Calculated properties

r2SCAN+U gives aluminum chromium tin oxide (AlCrSnO<sub>6</sub>) (space group P4<sub>2</sub>nm, no. 102) a magnitude of m<sub>s</sub>(Cr) with SOC of 1.19 μB and a net spin magnetisation including spin-orbit coupling of 1.00 μB per formula unit.

r2SCAN+U+rVV10 predicts that mercury cobalt bromide (Hg<sub>2</sub>CoBr<sub>6</sub>) (space group C2/c, no. 15) has a calculated bandgap energy of 2.3 eV.

r²SCAN predicts that LiBaPO<sub>4</sub> (space group P31c, no. 159) has a mean Li Bader volume of 2.9 Å^3, a mean Ba Bader volume of 25.1 Å^3, a mean P Bader volume of 2.8 Å^3 and a mean O Bader volume of 16.6 Å^3.

r²SCAN gives intermetallic Ti<sub>4</sub>GaSn (space group C2/m, no. 12) a density of states at the Fermi level of 0.57 per eV per atom.

r²SCAN predicts that intermetallic Sc<sub>4</sub>HfRu<sub>5</sub> (space group P4/mmm, no. 123) has a Drude plasma frequency of 6.46 eV, an rms electron group velocity at E<sub>F</sub> of 6.55 ×10⁵ m/s, a bulk resistivity × electron mean free path of 8.34 ×10⁻¹⁶ Ω m², a lowest free-carrier plasma energy of 5.97 eV, a maximum Drude plasma frequency of 6.70 eV and a ρλ product along the best axis of 7.87 ×10⁻¹⁶ Ω m².

r2SCAN+U gives TbCrO3 (space group Pnma) a number of electrons in occupied 5d states per Tb atom of 1.2, an occupied Tb 5d band center relative to the valence band maximum of -3.80 eV, a number of electrons in occupied 3d states per Cr atom of 4.1, an occupied Cr 3d band center relative to the valence band maximum of -2.30 eV, a number of electrons in occupied 2p states per O atom of 5.0 and an occupied O 2p band center relative to the valence band maximum of -3.28 eV.

r²SCAN predicts that intermetallic La<sub>5</sub>Ag<sub>4</sub>In (space group P4/mmm, no. 123) has a density of states at the Fermi level of 0.73 per eV per atom.

r²SCAN gives NiZrS2 (space group Pnma) a volume-normalised absorption cross-section of a small spherical particle in water over 400–700 nm of 14 μm²/μm³ and a volume-normalised absorption cross-section of a small spherical particle in water over 700–1350 nm of 5.0 μm²/μm³.

r2SCAN+U predicts that mercury cadmium nickel fluoride (HgCdNiF<sub>6</sub>) (space group P-31c, no. 163) has a magnetic moment of 0.0 Bohr magnetons per atom.

r²SCAN gives intermetallic Zr<sub>6</sub>PdBi<sub>2</sub> (space group P-62m, no. 189) an imaginary part of the dielectric constant due to interband transitions at 3 eV of 13 and an imaginary part of the dielectric constant due to interband transitions at 5 eV of 9.3.

r²SCAN gives intermetallic Nb<sub>2</sub>CoPd (space group P4/mmm, no. 123) a shear modulus G of 68.8 GPa, an E of 184 GPa, a Poisson coefficient of 0.34, a density ρ of 9.57 g/cm3, a bulk modulus under hydrostatic loading of 192 GPa and an A<sub>U</sub> of 1.3.

r²SCAN gives titanium tantalum germanide (Ti<sub>2</sub>TaGe<sub>2</sub>) (space group P4/mbm, no. 127) a formation energy from the elements of -0.6 eV per atom.